DFT results

r²SCAN-D4//ωB97X-D3(BJ) gives the dissociation of gaseous Mo(CO)4(OH2) into Mo(CO)3(OH2) and CO (remark: not checked against measurements) a BDE at 0 K of 1.71 eV.
B2GP-PLYP-D3(BJ)//ωB97X-D3(BJ) gives the gas-phase dissociation IrMeF2 → IrF2 + CH3 (remark: not checked against measurements) a BDE at 0 K of 2.53 eV.
B2GP-PLYP-D3(BJ)//ωB97X-D3(BJ) gives the gas-phase dissociation AlH(OMe) → Al(OMe) + H (remark: not checked against measurements) a BDE at 0 K of 1.41 eV.
CCSD(T)//ωB97X-D3(BJ) predicts that the gas-phase dissociation SnCp → Sn + Cp (remark: not checked against measurements; an atom's spin-orbit lowering may be too small) has a BDE at 0 K of 2.38 eV.
ωB97M-V//ωB97X-D3(BJ) predicts that the gas-phase dissociation MoCpH(CO)3 → MoCpH(CO)2 + CO (remark: not checked against measurements; far from the other functionals; a ground state's spin is unsure) has a BDE at 0 K of 2.05 eV.
ωB97M-V//ωB97X-D3(BJ) predicts that gas-phase IrO2H fragmenting into Ir(O)H and atomic oxygen (remark: not checked against measurements; unsure, as CCSD(T) disagrees) has a BDE at 0 K of 5.66 eV.
r²SCAN-D4//ωB97X-D3(BJ) gives the gas-phase dissociation CHFI → CFI + H (remark: not checked against measurements) a BDE at 0 K of 3.45 eV.
B2GP-PLYP-D3(BJ)//ωB97X-D3(BJ) predicts that the gas-phase dissociation RhCp(chd) → RhCp + chd (chd: 1,3-cyclohexadiene) (remark: not checked against measurements) has a BDE at 0 K of 3.89 eV.
ωB97M-V//ωB97X-D3(BJ) predicts that the gas-phase dissociation CoCp(CO)2 → CoCp(CO) + CO (remark: not checked against measurements; unsure, as CCSD(T) disagrees; the double hybrid and the other functionals disagree) has a BDE at 0 K of 1.11 eV.
B2GP-PLYP-D3(BJ)//ωB97X-D3(BJ) gives the separation of gas-phase Cu(PF3) into neutral Cu and PF3 fragments (remark: not checked against measurements) a BDE at 0 K of 0.34 eV.
B2GP-PLYP-D3(BJ)//ωB97X-D3(BJ) gives the gas-phase dissociation Pd(acac) → Pd + acac (acac: acetylacetonato) (remark: not checked against measurements) a BDE at 0 K of 2.63 eV.
PBE0-D3(BJ)//ωB97X-D3(BJ) predicts that gas-phase GeH2Cl2 fragmenting into GeHCl2 and atomic hydrogen (remark: not checked against measurements) has a BDE at 0 K of 3.26 eV.
CCSD(T)//ωB97X-D3(BJ) predicts that the gas-phase dissociation In(SH)2 → In(SH) + SH (remark: not checked against measurements) has a BDE at 0 K of 1.32 eV.
CCSD(T)//ωB97X-D3(BJ) predicts that the gas-phase dissociation GeMe3Br → GeMe3 + Br (remark: not checked against measurements) has a BDE at 0 K of 3.88 eV.
r²SCAN-D4//ωB97X-D3(BJ) gives the gas-phase dissociation CFClI → CFI + Cl (remark: not checked against measurements) a BDE at 0 K of 2.93 eV.
ωB97M-V//ωB97X-D3(BJ) predicts that gas-phase GeF2Br2 fragmenting into GeF2Br and atomic bromine (remark: not checked against measurements) has a BDE at 0 K of 3.17 eV.
PBE0-D3(BJ)//ωB97X-D3(BJ) gives gas-phase C2F3I fragmenting into C2F3 and atomic iodine (parent molecule: trifluoroiodoethylene) (remark: not checked against measurements) a BDE at 0 K of 2.87 eV.
r²SCAN-D4//ωB97X-D3(BJ) predicts that the gas-phase dissociation YCl2(NEtMe) → YCl(NEtMe) + Cl (remark: not checked against measurements) has a BDE at 0 K of 5.35 eV.
CCSD(T)//ωB97X-D3(BJ) gives gas-phase ZrOF fragmenting into ZrF and atomic oxygen (remark: not checked against measurements; a ground state's spin is unsure) a BDE at 0 K of 7.65 eV.
r²SCAN-D4//ωB97X-D3(BJ) predicts that gas-phase GaHF2 fragmenting into GaF2 and atomic hydrogen (remark: not checked against measurements) has a BDE at 0 K of 3.27 eV.
ωB97M-V//ωB97X-D3(BJ) predicts that the gas-phase dissociation Al(O)Me → AlO + CH3 (remark: not checked against measurements) has a BDE at 0 K of 3.15 eV.
ωB97M-V//ωB97X-D3(BJ) predicts that the dissociation of gaseous Ru(OH)4 into Ru(OH)3 and OH (remark: not checked against measurements) has a BDE at 0 K of 2.80 eV.
ωB97M-V//ωB97X-D3(BJ) predicts that the gas-phase dissociation GeF2I2 → GeF2I + I (remark: not checked against measurements) has a BDE at 0 K of 2.41 eV.
CCSD(T)//ωB97X-D3(BJ) predicts that gas-phase ScF3 fragmenting into ScF2 and atomic fluorine (remark: not checked against measurements) has a BDE at 0 K of 6.92 eV.
PBE0-D3(BJ)//ωB97X-D3(BJ) gives the gas-phase dissociation GeMe2(tBu) → GeMe2 + tBu (remark: not checked against measurements; a structure keeps a stray imaginary mode) a BDE at 0 K of 1.69 eV.
B2GP-PLYP-D3(BJ)//ωB97X-D3(BJ) gives the gas-phase dissociation ZnMe2(SMe2) → ZnMe(SMe2) + CH3 (remark: not checked against measurements) a BDE at 0 K of 3.10 eV.
r²SCAN-D4//ωB97X-D3(BJ) gives gas-phase GaF2I fragmenting into GaF2 and atomic iodine (remark: not checked against measurements) a BDE at 0 K of 2.90 eV.
ωB97M-V//ωB97X-D3(BJ) predicts that gas-phase MoF3Cl2 fragmenting into MoF2Cl2 and atomic fluorine (remark: not checked against measurements) has a BDE at 0 K of 3.59 eV.
ωB97M-V//ωB97X-D3(BJ) gives the gas-phase dissociation InMe(NH2)2 → In(NH2)2 + CH3 (remark: not checked against measurements) a BDE at 0 K of 2.78 eV.
PBE0-D3(BJ)//ωB97X-D3(BJ) predicts that gas-phase ZnFCl fragmenting into ZnF and atomic chlorine (remark: not checked against measurements) has a BDE at 0 K of 4.31 eV.
CCSD(T)//ωB97X-D3(BJ) predicts that the gas-phase dissociation AlMe(OSiMe3) → Al(OSiMe3) + CH3 (remark: not checked against measurements) has a BDE at 0 K of 1.34 eV.
r²SCAN-D4//ωB97X-D3(BJ) gives the gas-phase dissociation GeF4(NHMe2) → GeF4 + HNMe2 (remark: not checked against measurements) a BDE at 0 K of 1.05 eV.